Computed values

harmonic transition-state theory on r2SCAN+rVV10//rev-vdW-DF2 run on SiH₄(ads) → SiH₃(ads) + H(ads) on Mo(110) at a (CH₃)₃CN precoverage of 2.9 nm⁻², simulation cell of 1.75 nm² in the surface plane (remark: the same calculation in rev-vdW-DF2 missed its lab check on clean surfaces' barriers) finished: log10 of the reactive uptake coefficient at 300 °C, excluding site blocking by the layer = 0.0
harmonic transition-state theory on optB88-vdW//rev-vdW-DF2 run on reaction chd* → cyclo[CH2CHCHCHCHCH]* + H* on Ru(0001) precovered with 9.8 O per nm², 1.02 nm² cell, chd: 1,3-cyclohexadiene (remark: the same calculation in rev-vdW-DF2 missed its lab check on clean surfaces' barriers; any barrier to entering the layer is left out) finished: log10 of the reactive uptake coefficient at 300 °C, excluding site blocking by the layer = 0.0